Computed values

Q: What does HSE06 on r2SCAN geometries give for an O atom (bonded to 1 Ga and 2 Zn; 1.72 Å from the defect) at interstitial H (charge -1; as a hydroxyl; nearest metals Ga at 2.6 Å, Zn at 2.6 Å, Ga at 2.7 Å, Zn at 2.7 Å and In at 3.0 Å) in amorphous InGaZnO4 (cooled at 270 K/ps) (remark: such values missed their lab check; a learned potential made the glass; it may ionize in a larger cell; metals trap two of the electrons, and in HSE06 such forms are almost never as stable as charge +1; includes a lasting rearrangement of the glass)?
A: The quadrupole coupling C_Q of ¹⁷O is 4.86 MHz.

Q: What does DFT-r2SCAN give for an O atom (of a hydroxyl; neighbours In at 2.10 Å (which has 6 O), In at 2.17 Å (5 O); H at 0.966 Å; 0.97 Å from the defect) at interstitial H (charge -1; as a hydroxyl; nearest metals In at 2.4 Å, In at 2.5 Å, In at 2.6 Å, Ga at 2.8 Å and In at 3.1 Å) in a-InGaO (In:Ga = 2:1) (remark: such values missed their lab check; a learned potential made the glass; the structure isn't a minimum in HSE06; it may ionize in a larger cell; metals trap two of the electrons, and in HSE06 such forms are almost never as stable as charge +1)?
A: The quadrupole coupling C_Q of ¹⁷O is -6.31 MHz and the field-gradient asymmetry η is 0.59.

Task: estimate the DFT-r2SCAN result for an O atom (bonded to 4 In at 2.15 to 2.48 Å) in a-InGaO (In:Ga = 1:1) (quenched sample no. 3, free of defects) (remark: such values missed their lab check; a learned potential made the glass).
Answer: quadrupole coupling C_Q of ¹⁷O 2.91 MHz and field-gradient asymmetry η 0.44

Task: estimate the DFT-r2SCAN result for an O atom (bonded to 2 In, 1 Ga and 1 Zn; 3.52 Å from the defect) at an O vacancy (charge 0; the missing O was bonded to 4 In; nearest metals In at 1.8 Å, In at 2.2 Å, In at 2.3 Å, In at 2.5 Å and In at 3.7 Å) in amorphous mixed oxide of indium, gallium and zinc in the atomic proportions 5:1:3 (remark: such values missed their lab check; a learned potential made the glass).
Answer: quadrupole coupling C_Q of ¹⁷O 2.16 MHz and field-gradient asymmetry η 0.28

Q: What does HSE06 on r2SCAN geometries give for an O atom (bonded to 2 In and 2 Zn at 1.94 to 2.19 Å) in amorphous In-Ga-Zn oxide (In:Ga:Zn = 4:1:1) (defect-free, quenched sample 2) (remark: such values missed their lab check; a learned potential made the glass)?
A: The quadrupole coupling C_Q of ¹⁷O is -3.40 MHz.

Q: What does LAK on r2SCAN geometries give for an O atom (of a hydroxyl; neighbours Zn at 2.06 Å (which has 5 O), Ga at 2.11 Å (5 O), In at 2.49 Å (6 O); H at 0.970 Å; 0.97 Å from the defect) at interstitial H (charge -1; as a hydroxyl; nearest metals Zn at 2.5 Å, Ga at 2.5 Å, In at 2.7 Å, In at 2.8 Å and Ga at 3.0 Å) in amorphous mixed oxide of indium, gallium and zinc in the atomic proportions 3:2:1 (remark: such values missed their lab check; a learned potential made the glass; metals trap two of the electrons, and in HSE06 such forms are almost never as stable as charge +1)?
A: The quadrupole coupling C_Q of ¹⁷O is -6.39 MHz and the field-gradient asymmetry η is 0.45.

Q: What does HSE06 on r2SCAN geometries give for an O atom (bonded to 2 In and 1 Ga; 3.56 Å from the defect) at an O vacancy holding two H (charge 0; as two H on metals; the missing O was bonded to 1 Ga and 3 Zn; nearest metals Zn at 1.7 Å, Zn at 1.9 Å, Zn at 1.9 Å, Ga at 2.4 Å and In at 3.5 Å) in amorphous mixed oxide of indium, gallium and zinc in the atomic proportions 1:2:1 (remark: such values missed their lab check; a learned potential made the glass; includes a lasting rearrangement of the glass)?
A: The quadrupole coupling C_Q of ¹⁷O is 5.12 MHz.

Q: What does DFT-r2SCAN give for an O atom (bonded to 4 Zn; 3.73 Å from the defect) at interstitial H (charge -1; as H on metal; nearest metals Zn at 1.6 Å, Zn at 2.7 Å, Zn at 2.8 Å, Zn at 3.0 Å and Zn at 3.2 Å) in a-GaZnO (Ga:Zn = 1:5) (remark: such values missed their lab check; a learned potential made the glass; usually not the lowest form at this charge; includes a lasting rearrangement of the glass)?
A: The quadrupole coupling C_Q of ¹⁷O is 0.85 MHz and the field-gradient asymmetry η is 0.84.

Task: estimate the LAK on r2SCAN geometries result for an O atom (neighbours Zn at 1.93 Å (which has 3 O), Zn at 2.00 Å (4 O), In at 2.09 Å (5 O), In at 2.13 Å (6 O); 2.77 Å from the defect) at an O vacancy holding one H (charge +1; as H on metal; the missing O was bonded to 2 In and 2 Zn; nearest metals Zn at 1.8 Å, Zn at 2.3 Å, In at 2.5 Å, In at 2.6 Å and Zn at 2.8 Å) in amorphous In-Zn oxide (In:Zn = 1:3) (remark: such values missed their lab check; a learned potential made the glass).
Answer: quadrupole coupling C_Q of ¹⁷O 3.74 MHz and field-gradient asymmetry η 0.38

Q: What does DFT-r2SCAN give for an O atom (bonded to 3 Ga; 2.80 Å from the defect) at an O vacancy holding one H (charge -1; as H on metal; the missing O was bonded to 3 Ga; nearest metals Ga at 1.7 Å, Ga at 1.9 Å, Ga at 2.3 Å, Ga at 3.4 Å and Ga at 3.6 Å) in Ga2O3 in the amorphous state (remark: such values missed their lab check; a learned potential made the glass; metals trap two of the electrons, and in HSE06 such forms are almost never as stable as charge +1)?
A: The quadrupole coupling C_Q of ¹⁷O is 3.47 MHz and the field-gradient asymmetry η is 0.74.

Task: estimate the DFT-r2SCAN result for an O atom (bonded to 1 In, 1 Ga and 1 Zn; to 1 In, 1 Ga and 2 Zn without the defect; 2.91 Å from the defect) at interstitial H (charge -1; as a hydroxyl; nearest metals Zn at 2.3 Å, Zn at 2.5 Å, Zn at 2.6 Å, In at 2.9 Å and Zn at 2.9 Å) in amorphous In-Ga-Zn oxide (In:Ga:Zn = 1:1:2) (remark: such values missed their lab check; a learned potential made the glass; it may ionize in a larger cell; metals trap two of the electrons, and in HSE06 such forms are almost never as stable as charge +1; includes a lasting rearrangement of the glass; the sign means little, as η is near 1).
Answer: quadrupole coupling C_Q of ¹⁷O 3.90 MHz and field-gradient asymmetry η 0.93

Task: estimate the LAK on r2SCAN geometries result for an O atom (bonded to 1 In, 1 Ga and 2 Zn at 1.96 to 2.26 Å) in amorphous mixed oxide of indium, gallium and zinc in the atomic proportions 2:2:1 (quenched sample no. 4, free of defects) (remark: such values missed their lab check; a learned potential made the glass).
Answer: quadrupole coupling C_Q of ¹⁷O 1.40 MHz

Q: What does LAK on r2SCAN geometries give for an O atom (bonded to 4 In; 3.39 Å from the defect) at an O vacancy (charge 0; the missing O was bonded to 3 In and 1 Ga; nearest metals In at 1.9 Å, In at 2.2 Å, In at 2.5 Å, Ga at 3.1 Å and Ga at 3.5 Å) in a-InGaO (In:Ga = 3:1) (remark: such values missed their lab check; a learned potential made the glass; it may ionize in a larger cell; includes a lasting rearrangement of the glass)?
A: The quadrupole coupling C_Q of ¹⁷O is -1.97 MHz.

Task: estimate the LAK on r2SCAN geometries result for an O atom (bonded to 3 In and 1 Zn; to 2 In and 2 Zn without the defect; 2.60 Å from the defect) at interstitial H (charge +1; as a hydroxyl; nearest metals Zn at 2.4 Å, In at 2.6 Å, Zn at 2.6 Å, Ga at 2.7 Å and In at 2.8 Å) in amorphous mixed oxide of indium, gallium and zinc in the atomic proportions 2:1:1 (remark: such values missed their lab check; a learned potential made the glass; includes a lasting rearrangement of the glass; the sign means little, as η is near 1).
Answer: quadrupole coupling C_Q of ¹⁷O -2.67 MHz

Q: What does r2SCAN with semicore states give for an O atom (bonded to 1 In and 3 Zn at 1.96 to 2.20 Å) in amorphous mixed oxide of indium, gallium and zinc in the atomic proportions 4:2:3 (quenched sample no. 5, free of defects) (remark: such values missed their lab check; a learned potential made the glass)?
A: The quadrupole coupling C_Q of ¹⁷O is 1.43 MHz.

Task: estimate the LAK on r2SCAN geometries result for an O atom (bonded to 1 In and 2 Ga; to 1 In, 2 Ga and 1 Zn without the defect; 2.38 Å from the defect) at an O vacancy (charge +2; the missing O was bonded to 1 Ga and 3 Zn; nearest metals Zn at 2.1 Å, Zn at 2.4 Å, Ga at 2.5 Å, Ga at 2.9 Å and Zn at 3.2 Å) in amorphous mixed oxide of indium, gallium and zinc in the atomic proportions 1:3:6 (remark: such values missed their lab check; a learned potential made the glass; the structure isn't a minimum in HSE06; includes a lasting rearrangement of the glass).
Answer: quadrupole coupling C_Q of ¹⁷O 4.37 MHz

Q: What does HSE06 on r2SCAN geometries give for an O atom (bonded to 5 In; to 4 In without the defect; 3.62 Å from the defect) at interstitial H (charge -1; as a hydroxyl; nearest metals In at 2.6 Å, In at 2.7 Å, In at 2.8 Å, In at 2.9 Å and In at 2.9 Å) in In2O3 in the amorphous state (remark: such values missed their lab check; a learned potential made the glass; it may ionize in a larger cell; metals trap two of the electrons, and in HSE06 such forms are almost never as stable as charge +1; includes a lasting rearrangement of the glass)?
A: The quadrupole coupling C_Q of ¹⁷O is 2.49 MHz.

Task: estimate the DFT-r2SCAN result for an O atom (bonded to 3 In; 3.39 Å from the defect) at interstitial H (charge -1; as a hydroxyl; nearest metals Zn at 2.1 Å, In at 2.5 Å, In at 2.5 Å, In at 2.6 Å and In at 3.2 Å) in a-InZnO (In:Zn = 5:1) (remark: such values missed their lab check; a learned potential made the glass; it may ionize in a larger cell; metals trap two of the electrons, and in HSE06 such forms are almost never as stable as charge +1).
Answer: quadrupole coupling C_Q of ¹⁷O 3.03 MHz and field-gradient asymmetry η 0.60

Task: estimate the HSE06 on r2SCAN geometries result for an O atom (bonded to 2 In and 2 Zn at 1.97 to 2.29 Å) in amorphous mixed oxide of indium, gallium and zinc in the atomic proportions 2:1:2 (quenched sample no. 4, free of defects) (remark: such values missed their lab check; a learned potential made the glass).
Answer: quadrupole coupling C_Q of ¹⁷O 2.64 MHz

Q: What does LAK on r2SCAN geometries give for an O atom (bonded to 1 Ga and 2 Zn; 3.01 Å from the defect) at an O vacancy (charge 0; the missing O was bonded to 3 Ga; nearest metals Ga at 1.4 Å, Ga at 1.6 Å, Ga at 2.3 Å, Zn at 3.2 Å and Ga at 3.3 Å) in a-GaZnO (Ga:Zn = 2:1) (remark: such values missed their lab check; a learned potential made the glass)?
A: The quadrupole coupling C_Q of ¹⁷O is -4.33 MHz.

Task: estimate the LAK on r2SCAN geometries result for an O atom (bonded to 3 Zn at 1.85 to 1.94 Å) in a-InZnO (In:Zn = 1:2) (quenched sample no. 2, free of defects) (remark: such values missed their lab check; a learned potential made the glass).
Answer: quadrupole coupling C_Q of ¹⁷O 4.40 MHz

Q: What does LAK on r2SCAN geometries give for an O atom (bonded to 1 In and 3 Zn; 3.62 Å from the defect) at interstitial H (charge +1; as a hydroxyl; nearest metals Zn at 2.5 Å, Zn at 2.5 Å, Zn at 2.6 Å, Zn at 2.7 Å and Zn at 2.8 Å) in a-InZnO (In:Zn = 1:5) (remark: such values missed their lab check; a learned potential made the glass; includes a lasting rearrangement of the glass)?
A: The quadrupole coupling C_Q of ¹⁷O is -1.49 MHz.

Task: estimate the LAK on r2SCAN geometries result for an O atom (bonded to 1 In and 3 Zn; 2.60 Å from the defect) at an O vacancy holding one H (charge +1; as H on metal; the missing O was bonded to 1 In and 3 Zn; nearest metals Zn at 1.8 Å, In at 2.1 Å, Zn at 2.4 Å, Zn at 2.4 Å and In at 3.6 Å) in amorphous In-Ga-Zn oxide (In:Ga:Zn = 5:1:6) (remark: such values missed their lab check; a learned potential made the glass).
Answer: quadrupole coupling C_Q of ¹⁷O 3.72 MHz

Task: estimate the HSE06 on r2SCAN geometries result for an O atom (bonded to 2 In, 1 Ga and 1 Zn; 2.96 Å from the defect) at an O vacancy holding one H (charge -1; as H on metal; the missing O was bonded to 2 In and 1 Zn; nearest metals Ga at 1.1 Å, Zn at 1.8 Å, Zn at 2.0 Å, In at 3.3 Å and Zn at 3.4 Å) in amorphous In-Ga-Zn oxide (In:Ga:Zn = 3:1:1) (remark: such values missed their lab check; a learned potential made the glass; it may ionize in a larger cell; metals trap two of the electrons, and in HSE06 such forms are almost never as stable as charge +1).
Answer: quadrupole coupling C_Q of ¹⁷O -3.16 MHz

Task: estimate the DFT-r2SCAN result for an O atom (bonded to 2 Ga and 1 Zn at 1.82 to 1.98 Å) (the lower in coupling of 2 such) in a-GaZnO (Ga:Zn = 1:1) (quenched sample no. 2, free of defects) (remark: such values missed their lab check; a learned potential made the glass).
Answer: quadrupole coupling C_Q of ¹⁷O 4.44 MHz and field-gradient asymmetry η 0.55

Q: What does DFT-r2SCAN give for an O atom (bonded to 2 In, 1 Ga and 1 Zn at 1.83 to 2.49 Å) in amorphous mixed oxide of indium, gallium and zinc in the atomic proportions 3:1:2 (quenched sample no. 3, free of defects) (remark: such values missed their lab check; a learned potential made the glass)?
A: The quadrupole coupling C_Q of ¹⁷O is 3.51 MHz and the field-gradient asymmetry η is 0.40.

Task: estimate the DFT-r2SCAN result for an O atom (bonded to 3 In and 1 Zn at 1.98 to 2.39 Å) in amorphous mixed oxide of indium, gallium and zinc in the atomic proportions 10:1:1 (quenched sample no. 1, free of defects) (remark: such values missed their lab check; a learned potential made the glass).
Answer: quadrupole coupling C_Q of ¹⁷O -2.18 MHz and field-gradient asymmetry η 0.25

Task: estimate the HSE06 on r2SCAN geometries result for an O atom (bonded to 2 Ga and 1 Zn; 2.77 Å from the defect) at an O vacancy (charge 0; the missing O was bonded to 3 Ga; nearest metals Ga at 1.5 Å, Ga at 1.9 Å, Ga at 2.5 Å, Ga at 3.1 Å and Ga at 3.5 Å) in amorphous Ga-Zn oxide (Ga:Zn = 5:1) (remark: such values missed their lab check; a learned potential made the glass).
Answer: quadrupole coupling C_Q of ¹⁷O -5.01 MHz